Computed values

B3LYP-D4/C-PCM run on transition state 2 of the Si(OSiH3)(OH)2-OSiH3 + HF2⁻ reaction in aqueous solution (Si–O scission, cluster model of SiO2), no further explicit waters, etchant at 1 mol/L, associative path; at this point: Si-O breaks and H transfer finished: length of the Si–O bond to the leaving group = 2.175 Å, imaginary-mode frequency ν_i (magnitude) = 147 cm^-1
r2SCAN+rVV10 run on Ca/W co-substituted Pca2₁ HfO2 (Ca on 3.12% of cation sites, W on 3.12% of cation sites), fully relaxed, one Hf30CaWO64 special quasirandom structure (SQS), single-domain, x_1 along the long axis and x_3 along P, with P referenced to fluorite (remark: not checked against measurements) finished: stiffness coefficient C44 = 95 GPa, stiffness coefficient C55 = 94 GPa, stiffness coefficient C66 = 135 GPa
r2SCAN+rVV10//rev-vdW-DF2 run on reaction Ir(EtCp)(cod)* → Ir(cyclo[CCH2CH2CHCHCH2CH2CH])(EtCp)* + H* on Ir(100), cod: 1,5-cyclooctadiene (remark: this method puts whole depositions too far uphill; an adsorbate's ring lies on the surface, and has nearly left its metal) finished: energy change of the surface reaction, each species adsorbed on its own = -3.99 eV
RPBE run on a regular Ga-O bond near the interface of amorphous SiO2 on β-Ga2O3(-201), 0.0 Å into the β-Ga2O3 from interface 1, total charge 0, reaction: Ga-O + HCl → Ga-Cl + H-O (remark: one path at one site in one model; the bonds that change differ from those named; not checked against measurements) finished: initial-state energy, E_IS, with the lone neutral site and HCl in the gas phase as the energy zero = 1.38 eV, transition-state energy relative to the isolated neutral site and gas-phase HCl = 2.83 eV, relative energy of the final state (zero: separated neutral site and HCl gas molecule) = 1.19 eV
r2SCAN+rVV10 run on α-cristobalite SiO2(101) with 2.4 OSiMe3 and 2.4 OH per nm², surface C atom (bonded to 3 H, and to C of the adsorbate; 1.3 Å below the adsorbate-free surface's top heavy atom) beside reacted C2H2 (turned into C3H5 (with CH3 from the slab, on Si)), coverage 0.61 per nm² (remark: one of several forms of this termination; other products may be lower) finished: bond length d(C-H) = 1.09 Å, C–C_ads bond length = 1.49 Å
rev-vdW-DF2//r2SCAN+rVV10 run on H adsorbed on clean InP(110), coverage 10.9 nm⁻², removal of one surface atom as PH3(g), simulation cell with a 1.47 nm² cross-section parallel to the surface (remark: not checked against measurements; a rebuilt layer, which a real surface needn't reach; an upper bound) finished: E_removal (easiest site found, any ligands from the surface) = 0.61 eV
HISS run on InGaZnO4 (P2/m), N–Mg defect pair (N(O)–Mg(Zn)), cation-ordered structure, O site coordinated by 2 Ga + 2 Zn, average distance 1.99 Å, total magnetic moment 2 μB for q = +3 and 1 μB for q = +2, metastable configuration for q = +3 (remark: one charge is never the lowest (negative U); the pair isn't bound at some charges; such values missed their lab check) finished: photon energy of vertical emission on electron capture at charge +3, if radiative = 0.97 eV, vertical excitation energy from the VBM to the defect level, initial charge state +3 = 3.07 eV
r2SCAN on HSE06 geometries run on wurtzite AlN (P63mc), Si on Al's site next to a vacancy of N, charge -3, spin 1/2, about Cs symmetry, nucleus: N with 4 Al at 1.80 to 2.17 Å, 2.97 Å from the atom with the most spin finished: quadrupolar coupling constant C_Q for nitrogen-14 = -0.39 MHz, atomic spin population (Voronoi partitioning) = 0.031 electrons
BEEF-vdW on rev-vdW-DF2 geometries run on hydroxylated wurtzite ZnO(0001), with 5.6 bridging OH per nm², ordered monolayer of the aminosilane C12H29NSi (O-H* + R-SiMe2(NMe2) → O-SiMe2R* + HNMe2, R = octyl), 2.22 molecules/nm², 2 per cell (remark: this kind of calculation missed its lab check; the polar slab has an unscreened field; such changes were mostly too negative) finished: surface-dipole contribution to the work function change on coating (vacuum-level step, no band bending) = 0.68 eV
r2SCAN+rVV10 run on 2H-WS2 (space group P63/mmc) with Mo replacing 4.17% of the W atoms (7.7×10²⁰ cm⁻³), undoped r2SCAN+rVV10 cell shape and volume, layered bulk with periodically placed neutral dopants (remark: not checked against measurements) finished: mean lattice strain Δa/a on cell relaxation = 0.000 %, stress-free strain along c = -0.014 %, basal-plane strain upon cell relaxation = 0.007 %, doping-induced linear strain coefficient β (ε = βN) = 0.00 Å^3, computed strain-induced band-gap shift (dopant lattice strain only) = -0.001 eV
rev-vdW-DF2 run on the reaction Mo((CH3)3CN)2(N(CH3)2)2* → Mo(CH3C(CH2)(CH3)N)((CH3)3CN)(N(CH3)2)2* + H* on Mo(321) precovered with 7.8 O per nm², 1.67 nm² cell (remark: this method missed its lab check on clean surfaces' barriers; the layer rearranges into a higher form than its reference, and a lower one may exist) finished: transition-state energy relative to the gas-phase reactant = -1.88 eV, ΔE_a,app (covered − clean), with gas-phase reference states = 2.20 eV
PBEsol on rescaled r2SCAN geometries run on an extra Ar atom in amorphous Ta4N5, in one cell, at the highest saddle of the easiest endless path, with nearby atoms Ta 2.48, Ta 2.49, N 2.59, Ta 2.62, N 2.65, N 2.71 Å away, without zero-point energy (remark: not checked against measurements; for H in metallic glasses such barriers are mostly above the measured ones; a learned potential made the glass) finished: apparent activation energy of Ar permeation per atom, gas-phase reference = 7.18 eV, energy barrier to diffusion E_diff = 4.10 eV
PBEsol (partly with r2SCAN force constants) + T-matrix and Boltzmann transport run on MgO, Re-on-Mg substitution (Re(Mg)), charge state +2, 3 unpaired electrons, free-carrier scattering neglected (remark: the same calculation in r2SCAN missed its lab check on dopants that give free carriers; the defect's scattering is probably a little low; leaves out scattering by the defect's spin or reorientation) finished: defect concentration giving Δκ_L/κ_L,0 = −10% at room temperature = 1.6e+19 cm^-3, defect concentration giving Δκ_L/κ_L,0 = −50% at room temperature = 2.3e+20 cm^-3
RPBE//rev-vdW-DF2 run on the reaction Ti(N(CH3)2)2Cl2* → Ti(N(CH3)2)Cl2* + N(CH3)2* on Si-terminated C54-TiSi2(111) precovered with 13.9 H per nm², 1.36 nm² cell (remark: the surface itself rearranges; the layer rearranges into a higher form than its reference, and a lower one may exist; may include a further rebuilding of the surface; getting through the layer probably has a higher barrier; the reactant is unbound in this method, so this means little) finished: activation barrier relative to the adsorbed reactant = 1.52 eV
r2SCAN+rVV10 run on 2H-MoTe2 (P63/mmc) with Hf on 4.17% of the Mo sites (5.4×10²⁰ cm⁻³), bulk layered crystal, periodic array of neutral dopants, at the undoped r2SCAN+rVV10 lattice, site symmetry mm2 (remark: not checked against measurements; another form is close in energy, and other methods may prefer it) finished: average first-shell distance around hafnium = 2.822 Å, min. NN distance of Hf = 2.814 Å, largest first-shell Hf–neighbor separation = 2.838 Å, displacement Δr of Hf relative to the host lattice site = 0.04 Å, total moment μ_tot per dopant = 1.98 μB, mean nearest-neighbour distance at the substitution site in the pristine host = 2.722 Å
r2SCAN run on polar orthorhombic (Pca21) ZrO2 with Ga on 6.25% of the cation sites and compensating vacancies on 1.56% of the O sites, clamped to the polar phase's (001) plane at -3% biaxial strain, in its own lowest orientation, one quasi-random Zr30Ga2O63 cell (remark: not checked against measurements) finished: shortest cell edge in the pseudocubic setting = 4.910 Å, b_pc (a_pc ≤ b_pc ≤ c_pc) = 5.122 Å, longest edge of the pseudocubic cell = 5.336 Å